First-principles data

With ωB97M-V/SMD//B3LYP-D4, we obtain for the third transition state in the aqueous cleavage of the Si-N bond of SiF3-N(SiH3)2 (a cluster model of silicon nitride) by H2PO4⁻ (3 further explicit waters, etchant at 1 mol/L, associative path; at this point: Si-O forms) a Si-N Wiberg bond order (bond to the leaving group) of 0.72, an intrinsic atomic orbital charge on the central Si of 1.94 e, an intrinsic atomic orbital charge on the leaving N of -1.32 e and a Si-O Wiberg bond order (forming bond) of 0.07.

Calculations on the second transition state in the aqueous cleavage of the Si-N bond of Si(OH)3-NH2 (a cluster model of silicon nitride) by F⁻ (3 further explicit waters, etchant at 1 mol/L, associative path; at this point: H transfer) with ωB97M-V/SMD//B3LYP-D4 yield a Si-N Wiberg bond order (bond to the leaving group) of 0.55, an intrinsic atomic orbital charge on the central Si of 1.88 e and an intrinsic atomic orbital charge on the leaving N of -0.90 e.

With ωB97M-V/SMD//B3LYP-D4, we obtain for the second intermediate in the aqueous cleavage of the Si-N bond of Si(NH2)2(OH)-NHSiH3 (a cluster model of silicon nitride) by H3PO4 (3 further explicit waters, etchant at 1 mol/L, associative path; at this point: adduct) a Si-N Wiberg bond order (bond to the leaving group) of 0.44, an intrinsic atomic orbital charge on the central Si of 1.78 e and an intrinsic atomic orbital charge on the leaving N of -0.94 e.

Calculations on TS2 (Si–N bond cleavage, SiCN model cluster Si(CH2SiH3)(OH)2-NHSiH3, aqueous F⁻ etchant) (3 further explicit waters, etchant at 1 mol/L, associative path; at this point: H transfer) with ωB97M-V/SMD//B3LYP-D4 yield a Si-N Wiberg bond order (bond to the leaving group) of 0.47, an intrinsic atomic orbital charge on the central Si of 1.78 e and an intrinsic atomic orbital charge on the leaving N of -1.05 e.

Calculations on the transition state of the first step of aqueous silicon–nitrogen bond cleavage by H2SO4 in the silicon nitride model compound Si(NHSiH3)2F–NHSiH3 (3 further explicit waters, etchant at 1 mol/L, its parts already together, associative path; at this point: Si-O forms and 2 H transfers) with ωB97M-V/SMD//B3LYP-D4 yield a Si-N Wiberg bond order (bond to the leaving group) of 0.56, an intrinsic atomic orbital charge on the central Si of 1.82 e, an intrinsic atomic orbital charge on the leaving N of -0.96 e and a Si-O Wiberg bond order (forming bond) of 0.19.

Calculations on the second intermediate in the aqueous cleavage of the Si-N bond of Si(NH2)3-N(SiH3)2 (a cluster model of silicon nitride) by H2SO4 (3 further explicit waters, etchant at 1 mol/L, its parts already together, associative path; at this point: adduct) with ωB97M-V/SMD//B3LYP-D4 yield a Si-N Wiberg bond order (bond to the leaving group) of 0.67, an intrinsic atomic orbital charge on the central Si of 1.74 e, an intrinsic atomic orbital charge on the leaving N of -1.35 e and a Si-O Wiberg bond order (new bond) of 0.71.

Calculations on the first transition state in the aqueous cleavage of the Si-N bond of Si(NH2)3-NH2 (a cluster model of silicon nitride) by acid hydrolysis with H3O⁺ (3 further explicit waters, etchant at 1 mol/L, associative path; at this point: Si-O forms) with ωB97M-V/SMD//B3LYP-D4 yield a Si-N Wiberg bond order (bond to the leaving group) of 0.49, an intrinsic atomic orbital charge on the central Si of 1.76 e, an intrinsic atomic orbital charge on the leaving N of -0.77 e and a Si-O Wiberg bond order (forming bond) of 0.17.

With ωB97M-V/SMD//B3LYP-D4, we obtain for the initial intermediate in the scission of the Si-N bond of Si(NHSiH3)2F-NHSiH3, a molecular model of silicon nitride, by NH3(aq) (3 further explicit waters, etchant at 1 mol/L, associative path; at this point: adduct) a Si-N Wiberg bond order (bond to the leaving group) of 0.74, an intrinsic atomic orbital charge on the central Si of 1.76 e, an intrinsic atomic orbital charge on the leaving N of -1.17 e and a Si-O Wiberg bond order (new bond) of 0.53.

Calculations on the first intermediate in the aqueous cleavage of the Si-N bond of SiH(NH2)2-NHSiH3 (a cluster model of hydrogen-rich nitride or polysilazane) by F⁻ (3 further explicit waters, etchant at 1 mol/L, associative path; at this point: adduct) with ωB97M-V/SMD//B3LYP-D4 yield a Si-N Wiberg bond order (bond to the leaving group) of 0.73, an intrinsic atomic orbital charge on the central Si of 1.54 e, an intrinsic atomic orbital charge on the leaving N of -1.19 e and a Si-F Wiberg bond order (new bond) of 0.38.

With ωB97M-V/SMD//B3LYP-D4, we obtain for the third transition state in the aqueous cleavage of the Si-N bond of Si(NH2)2F-NHSiH3 (a cluster model of silicon nitride) by HF with acetic acid (3 further explicit waters, etchant at 1 mol/L, its parts already together, associative path; at this point: Si-O forms) a Si-N Wiberg bond order (bond to the leaving group) of 0.78, an intrinsic atomic orbital charge on the central Si of 1.90 e, an intrinsic atomic orbital charge on the leaving N of -1.20 e and a Si-O Wiberg bond order (forming bond) of 0.07.

Calculations on the third transition state in the aqueous cleavage of the Si-N bond of Si(NH2)3-NHSi(NH2)3 (a cluster model of silicon nitride) by HF with H3O⁺ (3 further explicit waters, etchant at 1 mol/L, its parts already together, associative path; at this point: Si-O forms) with ωB97M-V/SMD//B3LYP-D4 yield a Si-N Wiberg bond order (bond to the leaving group) of 0.74, an intrinsic atomic orbital charge on the central Si of 1.79 e, an intrinsic atomic orbital charge on the leaving N of -1.19 e and a Si-O Wiberg bond order (forming bond) of 0.15.

Calculations on the third intermediate in the aqueous cleavage of the Si-N bond of Si(NH2)(OH)2-NH2 (a cluster model of silicon nitride) by F⁻ (3 further explicit waters, etchant at 1 mol/L, associative path; at this point: adduct) with ωB97M-V/SMD//B3LYP-D4 yield a Si-N Wiberg bond order (bond to the leaving group) of 0.35, an intrinsic atomic orbital charge on the central Si of 1.82 e, an intrinsic atomic orbital charge on the leaving N of -0.78 e and a Si-F Wiberg bond order (new bond) of 0.47.